Sr2HfBiO6 in P-1 by LDA => D(E) averaged from about 0.2 eV below to about 0.2 eV above EF 0.276 states/eV per atom
BaMgAgGa intermetallic in R3m, rhombohedral by HSE06 => D(E) averaged from about 0.2 eV below to about 0.2 eV above EF 0.501 states/eV per atom, mean carrier speed at the Fermi energy 4.278 10⁵ m/s
CrGa intermetallic in I4_1/amd, tetragonal by r2SCAN (remark: not the ground state) => D(E) averaged from about 0.2 eV below to about 0.2 eV above EF 0.337 states/eV per atom, degree of spin polarisation around EF -14.95 %, largest local spin magnetic moment μ_spin 3.459 μ_B
ScTiFe2 in P4/mmm by PBEsol => D(E) averaged from about 0.2 eV below to about 0.2 eV above EF 0.877 states/eV per atom, mean carrier speed at the Fermi energy 3.000 10⁵ m/s, largest local spin magnetic moment μ_spin 0.286 μ_B
GeC in P-6m2 by GFN1-xTB (tight binding) => D(E) averaged from about 0.2 eV below to about 0.2 eV above EF 0.511 states/eV per atom, mean carrier speed at the Fermi energy 6.753 10⁵ m/s, ΔE relative to R3m 1259 meV atom⁻¹
BaSiBi2 in Cmcm, orthorhombic by LDA (remark: doubtful) => D(E) averaged from about 0.2 eV below to about 0.2 eV above EF 0.375 states/eV per atom
Co3Pt intermetallic in I4/mmm, tetragonal, -4.5% [001] uniaxial strain, lateral dimensions fixed by r2SCAN => D(E) averaged from about 0.2 eV below to about 0.2 eV above EF 0.894 states/eV per atom, degree of spin polarisation around EF -72.09 %, largest local spin magnetic moment μ_spin 1.917 μ_B
Hf2Mo in C2/m, on the lattice of Ti2Mo by r2SCAN => D(E) averaged from about 0.2 eV below to about 0.2 eV above EF 0.758 states/eV per atom
Sn2Cd3S2Se3 in R3m by AM05 => D(E) averaged from about 0.2 eV below to about 0.2 eV above EF 0.066 states/eV per atom
yttrium iron carbide Y2FeC in Immm, orthorhombic, +1% (001) biaxial strain, out-of-plane dimension fixed by PBEsol => D(E) averaged from about 0.2 eV below to about 0.2 eV above EF 0.814 states/eV per atom, mean carrier speed at the Fermi energy 2.884 10⁵ m/s, degree of spin polarisation around EF 5.44 %, largest local spin magnetic moment μ_spin 0.917 μ_B, energy relative to the unstrained structure 3.201 meV atom⁻¹, average in-plane stress (tensile positive) 2.495 GPa
Ba3LaZn4 intermetallic in P4/mmm, tetragonal by HSE06 => D(E) averaged from about 0.2 eV below to about 0.2 eV above EF 0.562 states/eV per atom
TaTi2Se4Te2 in P3m1, trigonal by LDA (remark: doubtful: the average over energy may be far from the value at the Fermi level itself, and can even change the other way) => D(E) averaged from about 0.2 eV below to about 0.2 eV above EF 0.861 states/eV per atom
calcium silver silicide CaAg6Si2 in P4/mmm, tetragonal by r2SCAN => D(E) averaged from about 0.2 eV below to about 0.2 eV above EF 0.275 states/eV per atom, elastic stiffness c11 129.5 GPa, elastic stiffness c13 79.81 GPa, elastic stiffness c44 46.11 GPa
vanadium titanium carbide V4TiC5 in R-3m, rhombohedral by r2SCAN => D(E) averaged from about 0.2 eV below to about 0.2 eV above EF 0.367 states/eV per atom
FeIr4In3 intermetallic in P4/mmm, tetragonal by r2SCAN-L => D(E) averaged from about 0.2 eV below to about 0.2 eV above EF 0.416 states/eV per atom, degree of spin polarisation around EF -25.13 %, largest local spin magnetic moment μ_spin 3.248 μ_B
HfTi3Si2Ge2 in Pm, monoclinic, +1% [001] uniaxial strain by PBEsol => D(E) averaged from about 0.2 eV below to about 0.2 eV above EF 0.308 states/eV per atom, energy relative to the unstrained structure 0.747 meV atom⁻¹, axial stress under uniaxial loading (tensile positive) 1.528 GPa
tin carbide Sn7C in Pmm2, orthorhombic by r2SCAN => D(E) averaged from about 0.2 eV below to about 0.2 eV above EF 0.148 states/eV per atom
lithium iron arsenide Li4FeAs2 in Immm, orthorhombic by LDA => D(E) averaged from about 0.2 eV below to about 0.2 eV above EF 0.499 states/eV per atom, degree of spin polarisation around EF -37.86 %, Voigt–Reuss–Hill shear modulus 5.49 GPa, Young's modulus (Voigt–Reuss–Hill average) 14.73 GPa, largest local spin magnetic moment μ_spin 2.497 μ_B, magnetocrystalline anisotropy energy E_MCA (positive favors an easy axis) 0.283 meV atom⁻¹
yttrium bismuth sulfide Y2BiS2 in I4/mmm, tetragonal by HSE06 => D(E) averaged from about 0.2 eV below to about 0.2 eV above EF 0.259 states/eV per atom
manganese cobalt indium nitride Mn2CoInN in P4/mmm, tetragonal by LDA+SOC => D(E) averaged from about 0.2 eV below to about 0.2 eV above EF 0.985 states/eV per atom, largest local spin magnetic moment μ_spin 1.342 μ_B, largest orbital moment magnitude on any atom 0.009 μ_B
HfAu2 intermetallic in I4/mmm, tetragonal, at 3 GPa by r2SCAN => D(E) averaged from about 0.2 eV below to about 0.2 eV above EF 0.474 states/eV per atom, mean carrier speed at the Fermi energy 3.252 10⁵ m/s
Ru2Nb2C3 in C2/m, +2% biaxial strain in the (010) plane by optB86b-vdW => D(E) averaged from about 0.2 eV below to about 0.2 eV above EF 0.411 states/eV per atom
Ni3CuInBi intermetallic in P-6m2, hexagonal by HISS+SOC => D(E) averaged from about 0.2 eV below to about 0.2 eV above EF 0.293 states/eV per atom
Hf3Zr3PtSb2 in P-62m, -0.5% biaxial strain in the (11-20) plane by PBEsol => D(E) averaged from about 0.2 eV below to about 0.2 eV above EF 0.586 states/eV per atom, energy relative to the unstrained structure 0.743 meV atom⁻¹, average in-plane stress (tensile positive) -1.156 GPa